DFT results

compound & symmetry & system & method & result \\
\hline
ZrGeSiN4 & Imma & - & PBEsol & lowest ω$_{opt}$(Γ) (< 0 if imaginary) -141.6 cm⁻¹ \\
ZrCu$_{2}$Te$_{3}$ & C2/m, no. 12 & P = 4 GPa & r2SCAN & lowest ω$_{opt}$(Γ) (< 0 if imaginary) 43.29 cm⁻¹ \\
WNiTe & P3m1, no. 156 & - & r2SCAN+rVV10 & lowest ω$_{opt}$(Γ) (< 0 if imaginary) 110.1 cm⁻¹ \\
ordered GaAs$_{0.25}$P$_{0.25}$Sb$_{0.5}$ & I$\bar{4}$, no. 82 & - & PBEsol & lowest ω$_{opt}$(Γ) (< 0 if imaginary) 63.10 cm⁻¹ \\
Ga$_{2}$Ag$_{3}$Ca & Cmmm, no. 65 & - & r2SCAN & lowest ω$_{opt}$(Γ) (< 0 if imaginary) 53.19 cm⁻¹ \\
LaNi2P2 & I4/mmm & - & HSE06 & lowest ω$_{opt}$(Γ) (< 0 if imaginary) 112.5 cm⁻¹ \\
AuLu$_{3}$O$_{6}$ & P$\bar{1}$, no. 2 & - & SevenNet-l3i5 (machine-learned potential) & lowest ω$_{opt}$(Γ) (< 0 if imaginary) 84.69 cm⁻¹ \\
TlGeSbCl$_{6}$ & P312, no. 149 & - & PBEsol & lowest ω$_{opt}$(Γ) (< 0 if imaginary) -75.92 cm⁻¹; ⟨ε$_{∞}$⟩ 4.261; directionally averaged long-wavelength refractive index 2.064 \\